Computed values

With DFT-LDA, we obtain for polar o-HfO2 with 6.25% of the cations replaced by Ti ((001) film at +1% biaxial strain, one quasi-random Hf30Ti2O64 cell, single domain, axis 1 the long one and 3 along the polarization as counted from fluorite) (remark: not checked against measurements) an elastic tensor component C44 of 91 GPa, an elastic tensor component C55 of 88 GPa and an elastic tensor component C66 of 131 GPa.
Calculations on polar orthorhombic (Pca21) HfO2 with Pb on 9.38% of the cation sites and compensating vacancies on 4.69% of the O sites (stress-free, one quasi-random Hf29Pb3O61 cell, single domain, axis 1 the long one and 3 along the polarization as counted from fluorite) with GGA-PBEsol (remark: not checked against measurements) yield an elastic tensor component C44 of 76 GPa, an elastic tensor component C55 of 69 GPa and an elastic tensor component C66 of 90 GPa.
With r2SCAN+rVV10, we obtain for polar orthorhombic (Pca21) ZrO2 with Sc on 6.25% of the cation sites and compensating vacancies on 1.56% of the O sites ((111) film at -3% biaxial strain, one quasi-random Zr30Sc2O63 cell, single domain, axis 1 the long one and 3 along the polarization as counted from fluorite) (remark: not checked against measurements) an elastic tensor component C44 of 83 GPa, an elastic tensor component C55 of 90 GPa and an elastic tensor component C66 of 124 GPa.
With r2SCAN+rVV10, we obtain for polar orthorhombic (Pca21) ZrO2 with Sr on 3.12% of the cation sites and compensating vacancies on 1.56% of the O sites (stress-free, one quasi-random Zr31SrO63 cell, single domain, axis 1 the long one and 3 along the polarization as counted from fluorite) (remark: not checked against measurements) an elastic tensor component C44 of 84 GPa, an elastic tensor component C55 of 81 GPa and an elastic tensor component C66 of 113 GPa.
Calculations on polar orthorhombic (Pca21) HfO2 with Y on 6.25% of the cation sites and Ta on 6.25% of the cation sites ((001) film at -2% biaxial strain, one quasi-random Hf28Y2Ta2O64 cell, single domain, axis 1 the long one and 3 along the polarization as counted from fluorite) with DFT-LDA (remark: not checked against measurements) yield an elastic tensor component C44 of 96 GPa, an elastic tensor component C55 of 108 GPa and an elastic tensor component C66 of 157 GPa.
Calculations on polar orthorhombic (Pca21) HfO2 with Gd on 6.25% of the cation sites and compensating vacancies on 1.56% of the O sites ((111) film at -3% biaxial strain, one quasi-random Hf30Gd2O63 cell, single domain, axis 1 the long one and 3 along the polarization as counted from fluorite) with GGA-PBEsol (remark: not checked against measurements) yield an elastic tensor component C44 of 85 GPa, an elastic tensor component C55 of 82 GPa and an elastic tensor component C66 of 123 GPa.
With HSE, we obtain for polar Pca2₁ ZrO2 with cation-site fractions of 3.12% Mg and 3.12% W (stress-free, one quasi-random Zr30MgWO64 cell, single domain, axis 1 the long one and 3 along the polarization as counted from fluorite) (remark: not checked against measurements) an elastic tensor component C44 of 85 GPa, an elastic tensor component C55 of 74 GPa and an elastic tensor component C66 of 113 GPa.
With GGA-PBEsol, we obtain for polar orthorhombic (space group No. 29) HfO2 co-substituted with La (3.12% of cation sites) and Al (3.12% of cation sites) plus compensating O-site vacancies (1.56% of O sites) (stress-free, one quasi-random Hf30LaAlO63 cell, single domain, axis 1 the long one and 3 along the polarization as counted from fluorite) (remark: not checked against measurements) an elastic tensor component C44 of 87 GPa, an elastic tensor component C55 of 84 GPa and an elastic tensor component C66 of 119 GPa.
With GGA-PBEsol, we obtain for polar orthorhombic (Pca21) ZrO2 with Ca on 3.12% of the cation sites and compensating vacancies on 1.56% of the O sites ((111) film at -1% biaxial strain, one quasi-random Zr31CaO63 cell, single domain, axis 1 the long one and 3 along the polarization as counted from fluorite) (remark: not checked against measurements) an elastic tensor component C44 of 79 GPa, an elastic tensor component C55 of 80 GPa and an elastic tensor component C66 of 112 GPa.
Calculations on polar orthorhombic (Pca21) HfO2 with Y on 6.25% of the cation sites and Nb on 6.25% of the cation sites ((001) film at -2% biaxial strain, one quasi-random Hf28Y2Nb2O64 cell, single domain, axis 1 the long one and 3 along the polarization as counted from fluorite) with r2SCAN+rVV10 (remark: not checked against measurements) yield an elastic tensor component C44 of 98 GPa, an elastic tensor component C55 of 107 GPa and an elastic tensor component C66 of 155 GPa.
Calculations on polar o-Hf0.5Zr0.5O2 with 6.25% of the cations replaced by Ce ((111) film at -2% biaxial strain, one quasi-random Hf15Zr15Ce2O64 cell, single domain, axis 1 the long one and 3 along the polarization as counted from fluorite) with r²SCAN (remark: not checked against measurements) yield an elastic tensor component C44 of 90 GPa, an elastic tensor component C55 of 90 GPa and an elastic tensor component C66 of 129 GPa.
With r2SCAN+rVV10, we obtain for V- and N-doped o-Hf0.5Zr0.5O2 (Pca2₁), V on 12.5% of cation sites and N on 6.25% of anion sites (stress-free, one quasi-random Hf14Zr14V4O60N4 cell, single domain, axis 1 the long one and 3 along the polarization as counted from fluorite) (remark: not checked against measurements) an elastic tensor component C44 of 77 GPa, an elastic tensor component C55 of 43 GPa and an elastic tensor component C66 of 91 GPa.
Calculations on polar orthorhombic (space group No. 29) HfO2 co-substituted with La (6.25% of cation sites) and Ce (3.12% of cation sites) plus compensating O-site vacancies (1.56% of O sites) (stress-free, one quasi-random Hf29La2CeO63 cell, single domain, axis 1 the long one and 3 along the polarization as counted from fluorite) with r2SCAN+rVV10 (remark: not checked against measurements) yield an elastic tensor component C44 of 90 GPa, an elastic tensor component C55 of 81 GPa and an elastic tensor component C66 of 117 GPa.
With GGA-PBEsol, we obtain for Pca2₁ Hf0.25Zr0.75O2 with an uncompensated oxygen-vacancy concentration of 4.69% of the O sublattice (stress-free, one quasi-random Zr24Hf8O61 cell, single domain, axis 1 the long one and 3 along the polarization as counted from fluorite) (remark: not checked against measurements) an elastic tensor component C44 of 83 GPa, an elastic tensor component C55 of 87 GPa and an elastic tensor component C66 of 124 GPa.
Calculations on polar orthorhombic (space group No. 29) HfO2 co-substituted with Gd (12.5% of cation sites) and Ti (6.25% of cation sites) plus compensating O-site vacancies (3.12% of O sites) (stress-free, one quasi-random Hf26Gd4Ti2O62 cell, single domain, axis 1 the long one and 3 along the polarization as counted from fluorite) with DFT-LDA (remark: not checked against measurements; the polar phase is strongly distorted) yield an elastic tensor component C44 of 79 GPa, an elastic tensor component C55 of 71 GPa and an elastic tensor component C66 of 93 GPa.
Calculations on polar Pca2₁ Hf0.5Zr0.5O2 with cation-site fractions of 3.12% La and 3.12% Ta (stress-free, one quasi-random Hf15Zr15LaTaO64 cell, single domain, axis 1 the long one and 3 along the polarization as counted from fluorite) with r2SCAN+rVV10 (remark: not checked against measurements) yield an elastic tensor component C44 of 91 GPa, an elastic tensor component C55 of 90 GPa and an elastic tensor component C66 of 129 GPa.
Calculations on polar orthorhombic (Pca21) Hf0.5Zr0.5O2 with Sr on 3.12% of the cation sites and compensating vacancies on 1.56% of the O sites ((111) film at +1% biaxial strain, one quasi-random Zr16Hf15SrO63 cell, single domain, axis 1 the long one and 3 along the polarization as counted from fluorite) with DFT-LDA (remark: not checked against measurements) yield an elastic tensor component C44 of 85 GPa, an elastic tensor component C55 of 82 GPa and an elastic tensor component C66 of 116 GPa.
With r2SCAN+rVV10, we obtain for polar orthorhombic (Pca21) HfO2 with La on 6.25% of the cation sites and compensating vacancies on 1.56% of the O sites ((111) film at +1% biaxial strain, one quasi-random Hf30La2O63 cell, single domain, axis 1 the long one and 3 along the polarization as counted from fluorite) (remark: not checked against measurements) an elastic tensor component C44 of 88 GPa, an elastic tensor component C55 of 77 GPa and an elastic tensor component C66 of 113 GPa.
With r2SCAN+rVV10, we obtain for polar orthorhombic (Pca21) ZrO2 with Gd on 12.5% of the cation sites and compensating vacancies on 3.12% of the O sites ((001) film at 0% biaxial strain, one quasi-random Zr28Gd4O62 cell, single domain, axis 1 the long one and 3 along the polarization as counted from fluorite) (remark: not checked against measurements; a more distorted form of the stress-free polar phase is lower) an elastic tensor component C44 of 70 GPa, an elastic tensor component C55 of 66 GPa and an elastic tensor component C66 of 97 GPa.
With r²SCAN, we obtain for polar orthorhombic (Pca21) Hf0.5Zr0.5O2 with Ca on 6.25% of the cation sites and compensating vacancies on 3.12% of the O sites ((111) film at +2% biaxial strain, one quasi-random Hf15Zr15Ca2O62 cell, single domain, axis 1 the long one and 3 along the polarization as counted from fluorite) (remark: not checked against measurements) an elastic tensor component C44 of 71 GPa, an elastic tensor component C55 of 49 GPa and an elastic tensor component C66 of 81 GPa.
Calculations on polar orthorhombic HfO2 (space group Pca2₁) ((011) film at +3% biaxial strain, single domain, axis 1 the long one and 3 along the polarization as counted from fluorite) with r²SCAN (remark: not checked against measurements) yield an elastic tensor component C44 of 88 GPa, an elastic tensor component C55 of 40 GPa and an elastic tensor component C66 of 104 GPa.
Calculations on polar orthorhombic (Pca21) Hf0.5Zr0.5O2 with Ga on 6.25% of the cation sites, Sc on 6.25% of the cation sites and compensating vacancies on 3.12% of the O sites (stress-free, one quasi-random Hf14Zr14Ga2Sc2O62 cell, single domain, axis 1 the long one and 3 along the polarization as counted from fluorite) with r²SCAN (remark: not checked against measurements; a more distorted form of the stress-free polar phase is lower) yield an elastic tensor component C44 of 72 GPa, an elastic tensor component C55 of 57 GPa and an elastic tensor component C66 of 92 GPa.
With HSE, we obtain for polar Pca2₁ ZrO2 with cation-site fractions of 3.12% Ga and 3.12% Ta (stress-free, one quasi-random Zr30GaTaO64 cell, single domain, axis 1 the long one and 3 along the polarization as counted from fluorite) (remark: not checked against measurements) an elastic tensor component C44 of 85 GPa, an elastic tensor component C55 of 75 GPa and an elastic tensor component C66 of 114 GPa.
With r2SCAN+rVV10, we obtain for polar orthorhombic (Pca21) ZrO2 with Y on 6.25% of the cation sites and compensating vacancies on 1.56% of the O sites ((001) film at -3% biaxial strain, one quasi-random Zr30Y2O63 cell, single domain, axis 1 the long one and 3 along the polarization as counted from fluorite) (remark: not checked against measurements) an elastic tensor component C44 of 86 GPa, an elastic tensor component C55 of 90 GPa and an elastic tensor component C66 of 135 GPa.